First-principles data

Task: estimate the RPBE + defect scattering theory result for Cl at a vacancy of W near W on Si's site in W₅Si₃ (I4/mcm) (replacing one 8h Si atom) (remark: not checked against measurements; spin-orbit coupling would change it).
Answer: Δρ_0,avg/c in the dilute limit 85.8 μΩ cm per at.%

Q: What does r²SCAN + defect scattering theory give for the rearranged defect that replaces one Al with N in LiAl (Fd3̄m) (remark: not checked against measurements)?
A: The dilute-limit defect resistivity per at.% is 236 μΩ cm per at.%.

Task: estimate the LAK + defect scattering theory result for O substituting for Si in an off-center position in PtSi (Pnma) (remark: not checked against measurements; the crystal distorts easily, so it may depend on the cell; may depend on the cell's size; only metastable, as the same atoms are lower as a pair).
Answer: Δρ_0,avg/c in the dilute limit 50.6 μΩ cm per at.%

Q: What does LAK + defect scattering theory give for the V_Hf–Nᵢ pair in Hf₂Si (I4/mcm) (remark: not checked against measurements)?
A: The Δρ_0,avg/c in the dilute limit is 87.9 μΩ cm per at.%.

Q: What does PBEsol + defect scattering theory give for the V_Al–Cᵢ pair in PdAl (P2₁3) (remark: not checked against measurements)?
A: The dilute-limit defect resistivity per at.% is 34.6 μΩ cm per at.%.

Task: estimate the LAK + defect scattering theory result for the V_Zr–Oᵢ pair in Zr₄Al₃ (P6/mmm) (Zr vacancy on the 2d site) (remark: not checked against measurements; only metastable, as the same atoms are lower as a pair).
Answer: Δρ_0,avg/c in the dilute limit 56.0 μΩ cm per at.%

Task: estimate the r²SCAN + defect scattering theory result for the V_Zr–Nᵢ pair in Zr₂Si (I4/mcm) (remark: not checked against measurements).
Answer: Δρ_0,avg/c in the dilute limit 69.2 μΩ cm per at.%, residual resistivity increase per at.% of defects along [100], dilute limit 90.3 μΩ cm per at.% and c-axis residual resistivity per atomic percent in the dilute limit 26.9 μΩ cm per at.%

Task: estimate the PBEsol + defect scattering theory result for interstitial C next to a vacancy of Ti in Al2Ti (Cmmm) (with the a axis shorter than b) (remark: not checked against measurements).
Answer: Δρ_0,avg/c in the dilute limit 49.2 μΩ cm per at.%

Task: estimate the RPBE + defect scattering theory result for interstitial C next to a vacancy of Ru in Ru2Si (Pnma) (vacancy on the 4c Ru site whose nearest neighbor is Si at 2.44 Å, in another hole beside the vacant site) (remark: not checked against measurements; less reliable, as a host atom has left its site).
Answer: Δρ_0,avg/c in the dilute limit 68.3 μΩ cm per at.%

Q: What does RPBE + defect scattering theory give for interstitial C next to a vacancy of Ca in CaSi (Cmcm) (remark: not checked against measurements; only metastable, as the same atoms are lower as a pair)?
A: The Δρ_0,avg/c in the dilute limit is 58.4 μΩ cm per at.%.

Task: estimate the RPBE + defect scattering theory result for an added Rh atom in CoSi2 (Fm-3m) (having taken the site of one Co, which it pushed off) (remark: not checked against measurements; less reliable, as a host atom has left its site).
Answer: dilute-limit defect resistivity per at.% 9.88 μΩ cm per at.%

Task: estimate the PBEsol + defect scattering theory result for the V_Al–Oᵢ pair in ScAl (Pm3̄m) (remark: not checked against measurements).
Answer: dilute-limit defect resistivity per at.% 21.1 μΩ cm per at.%

Task: estimate the RPBE + defect scattering theory result for the V_Y–Cᵢ pair in YSi (Cmcm) (in a hole beside the vacant site) (remark: not checked against measurements; probably only metastable against splitting into two defects).
Answer: Δρ_0,avg/c in the dilute limit 93.9 μΩ cm per at.%

Task: estimate the r²SCAN + defect scattering theory result for the V_Cu–Nᵢ pair in Cu (Fm3̄m).
Answer: dilute-limit defect resistivity per at.% 9.84 μΩ cm per at.%

Q: What does r²SCAN + defect scattering theory give for interstitial F next to a vacancy of Cu in CuAl (C2/m) (vacancy on the 4i Cu site whose nearest neighbor is Al at 2.49 Å, cell with β = 125°) (remark: not checked against measurements)?
A: The Δρ_0,avg/c in the dilute limit is 12.7 μΩ cm per at.%, the residual resistivity increase per at.% of defects along [100], dilute limit is 15.5 μΩ cm per at.%, the b-axis residual resistivity per atomic percent in the dilute limit is 9.86 μΩ cm per at.% and the c-axis residual resistivity per atomic percent in the dilute limit is 12.0 μΩ cm per at.%.

Task: estimate the PBEsol + defect scattering theory result for N at a vacancy of Os near Os on Al's site in Os₂Al₃ (I4/mmm) (replacing one 2a Al atom) (remark: not checked against measurements; spin-orbit coupling would change it; it's magnetic in only some functionals).
Answer: Δρ_0,avg/c in the dilute limit 106 μΩ cm per at.%

Q: What does LAK + defect scattering theory give for Cl substituting for Pd in an off-center position in PdSi (Pnma) (remark: not checked against measurements; only metastable, as the same atoms are lower as a pair)?
A: The Δρ_0,avg/c in the dilute limit is 37.7 μΩ cm per at.%.

Task: estimate the PBEsol + defect scattering theory result for the V_Ag–Cᵢ pair in Ag (Fm3̄m).
Answer: dilute-limit defect resistivity per at.% 10.1 μΩ cm per at.%

Q: What does r²SCAN + defect scattering theory give for F at a vacancy of Ni near Ni on Al's site in NiAl (Pm3̄m) (remark: not checked against measurements; another form has nearly the same energy)?
A: The dilute-limit defect resistivity per at.% is 14.5 μΩ cm per at.%.

Q: What does PBEsol + defect scattering theory give for the V_Al–Oᵢ pair in Al₅W (P6₃22) (vacancy on the 2b Al site, in a hole beside the vacant site) (remark: not checked against measurements; only the initial slope, as a whole at.% may add far less)?
A: The Δρ_0,avg/c in the dilute limit is 28.8 μΩ cm per at.%.

Task: estimate the LAK + defect scattering theory result for Cl at a vacancy of Al near Al on Cu's site in CuAl₂ (I4/mcm) (remark: not checked against measurements).
Answer: Δρ_0,avg/c in the dilute limit 15.4 μΩ cm per at.%

Task: estimate the r²SCAN + defect scattering theory result for interstitial N next to a vacancy of Al in Al3V (I4/mmm) (vacancy on the 4d Al site, D022 structure) (remark: not checked against measurements; only the initial slope, as a whole at.% may add far less).
Answer: Δρ_0,avg/c in the dilute limit 139 μΩ cm per at.%, residual resistivity increase per at.% of defects along [100], dilute limit 152 μΩ cm per at.% and c-axis residual resistivity per atomic percent in the dilute limit 114 μΩ cm per at.%